Calculated properties

hexagonal LaCuGe(11-20) (No. 194), 4.3 Å thick film | PBE (remark: doubtful: so small a gap may close between the k-points) | calculated band gap: 0.03 eV
monoclinic PbZnO2(010) (No. 11), 5.5 Å thick film | r2SCAN (remark: doubtful: the reference from which the result counts may be unsound) | surface formation energy: 0.46 J/m2
Na2SeO (P4/mmm), (110) surface, 4.1 Å film | PBE | mean distance to the closest neighbouring atom: 2.424 Å | slab thickness d between the centres of the outermost atoms: 2.219 Å | shortest interatomic distance: 2.416 Å
tetragonal GeSe2 (germanium diselenide) (No. 122), (110) slab, 15.0 Å thick film | LAK | calculated direct gap Eg,dir: 1.867 eV; vs experiment: bulk GeSe2 (P21/c): band gap = 2.5 eV (crystalline)
trigonal NbSi2 (niobium disilicide) (No. 153), neutral vacancy on the Nb sublattice, 27-atom cell, Si-rich growth conditions | PBE | E_form: 2.23 eV
Nb2TiMoS8 (Pm) | LDA (remark: doubtful: it includes the strain energy of another functional's geometry) | NbTiS4–NbMoS4 mixing energy (Pmn21 endmembers as reference): 11.44 meV atom⁻¹
Mg2GeSiN4 (I-4), neutral Mg vacancy (site 2 of 2), 40-atom cell, from the pure elements | MACE-MPA-0 (machine-learned potential) | E_form: 5.63 eV
stishovite (silica) (No. 136), (001) slab, 4.0 Å thick film | PBEsol | surface formation energy: 3.16 J/m2; vs experiment: SiO2 (phase not stated): mean surface energy = 0.2577 J/m² (powder, filler surface in air, sum of dispersion and polar components, gravimetric wetting measurement)
monoclinic Au3Cd2(001) (No. 12), 9.5 Å thick film | PBEsol+D3(BJ) | density of states within about 0.2 eV of the Fermi energy: 0.304 states/eV per atom
tetragonal LuBi2O4Cl (No. 123), neutral Bi self-interstitial, 32-atom supercell | PBE (remark: doubtful) | net spin magnetic moment per cell: 0.928 μB | maximum spin magnetic moment on a single atom: 0.308 μB
tetragonal InGa4As4P (No. 82) | PBEsol | average electron effective mass: 0.03 mₑ
diamond cubic silicon(111) (No. 227), slab thickness 12.5 Å, H-passivated | LDA | E_vac − E_VBM: 4.88 eV
cassiterite (tin dioxide), (100) slab, 11.9 Å thick film | r²SCAN+rVV10 | electron affinity (EA): 6.46 eV; vs experiment: SnO2 (P42/mnm): electron affinity = 4.8 eV
WC-type molybdenum phosphide(11-20), 9.7 Å thick film | PBE | density of states within about 0.2 eV of the Fermi energy: 0.895 states/eV per atom
tetragonal SnWO4 (tin tungstate) (No. 109), neutral vacancy on the Sn sublattice, 24-atom supercell | LAK | density of states within about 0.4 eV of the Fermi energy: 0.343 states/eV per atom
orthorhombic NaCuO2 (sodium cuprate(III)) (No. 63), neutral Na self-interstitial, 32-atom supercell | MS2 (remark: doubtful: the moment doesn't fit the electron count, so bands are partly filled on this k-mesh) | calculated maximum gap around the Fermi energy: 0.742 eV | calculated E_LUMO − E_HOMO: 0.000 eV
D022 zirconium trialuminide(100), 4.0 Å thick film | PET-OMAD-S (machine-learned potential) | surface formation energy: 1.72 J/m2
InSc2N3 (Amm2) | HSE06 | calculated maximum gap around the Fermi energy: 2.121 eV | calculated E_LUMO − E_HOMO: 2.121 eV
1T-tin disulfide, substitutional P on the S site, 12.5% P doping, -1.6% biaxial strain in the (0001) plane | PBE+D3(BJ) | calculated maximum gap around the Fermi energy: 0.505 eV | calculated E_LUMO − E_HOMO: 0.000 eV; vs experiment: undoped SnS2 (P-3m1): band gap = 2.17 eV
orthorhombic MgCuAl2(001) (No. 63), 7.1 Å thick film | PW91 | density of states within about 0.2 eV of the Fermi energy: 0.375 states/eV per atom
tetragonal ZrTi4N5(001) (No. 87), 4.3 Å thick film | r2SCAN | surface formation energy: 1.48 J/m2
rhombohedral SnSi3C4(11-20) (No. 160), 6.4 Å thick film | PBE | electron affinity (EA): 4.69 eV
trigonal GaInAsBi(11-20) (No. 156), 8.7 Å thick film | PBE+D3(BJ) | calculated direct gap Eg,dir: 0.783 eV
Bi3SbTe6 (Cm), sheet, 1 layer | HSEsol | E_vac − E_VBM: 5.67 eV
tetragonal RuNiAl2(110) (No. 123), 6.3 Å thick film | PBE (remark: doubtful: it includes the strain energy of another functional's geometry) | surface formation energy: 1.90 J/m2
tetragonal Fe5Co2Ni3 (No. 123) | PET-OMat-S (machine-learned potential) | GH: 62.48 GPa | Young's modulus (Voigt–Reuss–Hill average): 165.3 GPa | elastic modulus C11: 276.5 GPa | elastic modulus C12: 40.40 GPa | elastic modulus C13: 136.8 GPa | elastic modulus C33: 224.2 GPa
WMo3S4Se4 (P3m1), neutral Mo vacancy (site 3 of 3), 36-atom cell | r²SCAN+D3(BJ) | average outward displacement of the defect's nearest neighbors: 0.039 Å | maximum atomic displacement in the host lattice: 0.197 Å
Sc3In2N5 (I4/mmm) | PET-MAD-S 1.6 (machine-learned potential) | elastic modulus C44: 138.4 GPa | Poisson's ratio (Hill): 0.225 | longitudinal wave velocity of the polycrystalline aggregate: 7.711 km s⁻¹ | transverse elastic wave velocity in the polycrystal: 4.596 km s⁻¹ | elastic Debye temperature θD: 664.4 K
tetragonal HfSiO4 (hafnium silicate) (No. 113), (100) slab, 9.0 Å thick film | revTPSS | electron affinity (EA): 2.62 eV
cubic ZnIn3Se3S (No. 221) | r2SCAN | ΔHf: -0.53 eV per atom
orthorhombic SrBiO2Br(100) (No. 63), 11.7 Å thick film | PBE | electron affinity (EA): 4.45 eV
rhombohedral InBGaAl2P5 (No. 160) | PET-MAD-S 1.6 (machine-learned potential) | atomic volume: 19.6 Å³ per atom